HSE06 hybrid DFT run on Mg2AgInS4 in Cm, (010) surface, 10.1 Å film finished: calculated band gap = 2.3 eV
DFT-LDA run on MgIn2As2 in P6_3/mmc, (11-20) surface plane, 8.1 Å thick (remark: doubtful) finished: density of states within about 0.2 eV of the Fermi level = 0.084 states/eV per atom
HSE06 hybrid DFT run on Hf4O in Fdd2, (010) surface, 13.9 Å film finished: density of states within about 0.2 eV of the Fermi level = 0.539 states/eV per atom
SG4 run on Ta5W4Cu in P4/mmm, (1 0 1) surface plane, 12.6 Å thick finished: work function = 3.9 eV
GGA-PBEsol run on Sr2MnZnO2S2 in Cm, neutral Zn vacancy (V_Zn), simulation box of 32 atoms finished: net spin moment of the cell = 0.000 μB, largest spin moment on one atom = 3.461 μB
r2SCAN meta-GGA run on RhGaSe3, sheet finished: calculated widest gap near the Fermi level = 1.064 eV, calculated gap between filled and empty levels = 1.064 eV
GGA-PBEsol run on BaMg3 in P6_3/mmc, (0001) surface plane, 8.0 Å thick finished: work function = 2.6 eV
LAK run on MoTe2 in P-6m2 finished: mean electron effective mass = 0.54 electron masses
optB88-vdW run on Si2GeSn in R-3m, Sb atom occupying a Si lattice site (Sb_Si) (next to 3 Ge and 1 Sn), 1-in-16 replacement (remark: doubtful: it includes the strain energy of another functional's geometry) finished: substitution energy = 0.4 eV
HSE06 hybrid DFT run on Ni2Al2Se5 in P-3m1 (remark: not the ground state; doubtful) finished: density of states within about 0.2 eV of the Fermi level = 0.300 states/eV per atom
vdW-DF3-opt2 run on Y3NiZn2Al3 in P-62m, (10-10) surface plane, 12.0 Å thick finished: calculated band gap = 0.0 eV
MS-B86bl run on Pd12Bi11AsSb4 in P1 finished: density of states within about 0.4 eV of the Fermi level = 0.462 states/eV per atom